Computed values

| compound | case | theory | remark | result |
|---|---|---|---|---|
| InGaZnO4 with an amorphous structure | O atom (bonded to 1 In and 2 Ga at 1.81 to 2.07 Å), defect-free, quenched sample 6 | r2SCAN | such values missed their lab check; a learned potential made the glass | quadrupole coupling C_Q of ¹⁷O 5.50 MHz; field-gradient asymmetry η 0.32 |
| amorphous 4:1:1 indium-gallium-zinc oxide | O atom (bonded to 4 In; 3.05 Å from the defect) at an O vacancy (charge 0; the missing O was bonded to 3 In and 1 Zn; nearest metals In at 1.7 Å, In at 2.1 Å, Zn at 2.3 Å, In at 2.4 Å and Zn at 3.3 Å) | LAK on r²SCAN geometries | such values missed their lab check; a learned potential made the glass; it may ionize in a larger cell | quadrupole coupling C_Q of ¹⁷O 2.25 MHz |
| amorphous In-Ga mixed oxide with a molar In-to-Ga ratio of 1:1 | O atom (bonded to 2 In and 2 Ga at 1.87 to 2.54 Å), defect-free, quenched sample 1 | LAK on r²SCAN geometries | such values missed their lab check; a learned potential made the glass | quadrupole coupling C_Q of ¹⁷O 3.65 MHz |
| amorphous 1:2:1 indium-gallium-zinc oxide | O atom (bonded to 3 Ga at 1.85 to 1.90 Å) (the lower in coupling of 2 such), defect-free, quenched sample 4 | LAK on r²SCAN geometries | such values missed their lab check; a learned potential made the glass | quadrupole coupling C_Q of ¹⁷O 4.79 MHz |
| amorphous In-Ga-Zn oxide (In:Ga:Zn = 1:1:4) | O atom (bonded to 4 Zn; 3.18 Å from the defect) at an O vacancy holding one H (charge +1; as H on metal; the missing O was bonded to 2 Ga and 1 Zn; nearest metals Zn at 1.9 Å, Ga at 1.9 Å, Ga at 1.9 Å, Ga at 3.2 Å and Ga at 3.4 Å) | HSE06 on r²SCAN geometries | such values missed their lab check; a learned potential made the glass | quadrupole coupling C_Q of ¹⁷O -2.96 MHz |
| amorphous In-Ga-Zn oxide (In:Ga:Zn = 3:1:2) | O atom (bonded to 4 In at 2.20 to 2.39 Å), defect-free, quenched sample 7 | r²SCAN with semicore states | such values missed their lab check; a learned potential made the glass | quadrupole coupling C_Q of ¹⁷O 3.45 MHz |
| amorphous 10:1:1 indium-gallium-zinc oxide | O atom (bonded to 4 In; 2.96 Å from the defect) (the higher in coupling of 2 such) at an O vacancy (charge 0; the missing O was bonded to 3 In; nearest metals In at 1.7 Å, In at 2.1 Å, In at 2.1 Å, In at 3.1 Å and In at 3.6 Å) | LAK on r²SCAN geometries | such values missed their lab check; a learned potential made the glass; the sign means little, as η is near 1 | quadrupole coupling C_Q of ¹⁷O -1.80 MHz |
| amorphous In-Ga-Zn oxide (In:Ga:Zn = 5:1:6) | O atom (bonded to 3 In; 3.79 Å from the defect) at an O vacancy (charge +2; the missing O was bonded to 4 In; nearest metals In at 1.8 Å, In at 2.2 Å, In at 2.2 Å, In at 2.8 Å and In at 3.6 Å) | HSE06 on r²SCAN geometries | such values missed their lab check; a learned potential made the glass; includes a lasting rearrangement of the glass | quadrupole coupling C_Q of ¹⁷O 4.39 MHz |
| amorphous 1:3:6 indium-gallium-zinc oxide | O atom (bonded to 1 Ga and 3 Zn at 1.87 to 2.13 Å), defect-free, quenched sample 4 | HSE06 on r²SCAN geometries | such values missed their lab check; a learned potential made the glass | quadrupole coupling C_Q of ¹⁷O 0.91 MHz |